Compound & Symmetry & Functional & Remark & Enthalpy of formation [eV/atom] \\
\hline
SrCaPtAl & #160 & SevenNet-l3i5 (machine-learned potential) & - & -0.70 \\
Hf$_2$ZrSiO$_8$ & #82 & r2SCAN+D3(BJ) & doubtful: it includes the strain energy of another functional's geometry & -3.60 \\